Computed values

Ta2VFe5B2 (space group No. 127)
functional: DFT (r2SCAN)
Ta 5d orbital occupancy per atom: 4.0
centroid of the occupied Ta 5d PDOS (E_F = 0): -3.16 eV
V 3d orbital occupancy per atom: 3.9
centroid of the occupied V 3d PDOS (E_F = 0): -2.49 eV
Fe 3d orbital occupancy per atom: 6.9
centroid of the occupied Fe 3d PDOS (E_F = 0): -2.31 eV

Ca4NiAg (space group No. 15)
functional: DFT (r2SCAN)
Ni 3d orbital occupancy per atom: 9.2
centroid of the occupied Ni 3d PDOS (E_F = 0): -1.54 eV
Ag 4d orbital occupancy per atom: 9.9
centroid of the occupied Ag 4d PDOS (E_F = 0): -5.10 eV

FrRbCu2Po2 (space group Cm)
functional: r2SCAN+rVV10
Rb 4p orbital occupancy per atom: 6.0
rubidium 4p band centre (filled states only, valence band top at zero): -12.95 eV
Cu 3d orbital occupancy per atom: 9.8
copper 3d band centre (filled states only, valence band top at zero): -2.92 eV
Po 6p orbital occupancy per atom: 5.0
polonium 6p band centre (filled states only, valence band top at zero): -2.99 eV

TiRuSi (space group Ima2)
functional: DFT (r2SCAN)
Ti 3d orbital occupancy per atom: 2.9
centroid of the occupied Ti 3d PDOS (E_F = 0): -2.35 eV
Ru 4d orbital occupancy per atom: 7.4
centroid of the occupied Ru 4d PDOS (E_F = 0): -2.99 eV
Si 3p orbital occupancy per atom: 3.0
centroid of the occupied Si 3p PDOS (E_F = 0): -3.85 eV

BaAg2VSeS3 (space group No. 1)
functional: DFT (r2SCAN)
Se 4p orbital occupancy per atom: 4.9
centroid of the occupied Se 4p PDOS (E_F = 0): -3.00 eV
S 3p orbital occupancy per atom: 4.9
centroid of the occupied S 3p PDOS (E_F = 0): -3.45 eV

La4Ni2GaGe4 (space group No. 12)
functional: DFT (r2SCAN)
Ge 4p orbital occupancy per atom: 2.9
centroid of the occupied Ge 4p PDOS (E_F = 0): -2.42 eV

FeRhSb6 (space group No. 12)
functional: DFT (r2SCAN)
Sb 5p orbital occupancy per atom: 3.3
centroid of the occupied Sb 5p PDOS (E_F = 0): -3.00 eV

C3H10N10O (space group No. 2)
functional: r2SCAN+rVV10
N 2p orbital occupancy per atom: 3.4
nitrogen 2p band centre (filled states only, valence band top at zero): -5.24 eV